First-principles data

| compound | symmetry | system | functional | result |
|---|---|---|---|---|
| Ba5In | P4/mmm | - | r²SCAN+SOC | electronic density of states near the Fermi level (within about 0.2 eV) 1.429 states/eV per atom |
| D019 MoIr3 | - | biaxially strained by +2.4% in the (11-20) plane | OFR2 | electronic density of states near the Fermi level (within about 0.2 eV) 0.644 states/eV per atom; total energy per atom referenced to zero strain 36.04 meV/atom; average in-plane stress (tensile positive) 16.51 GPa |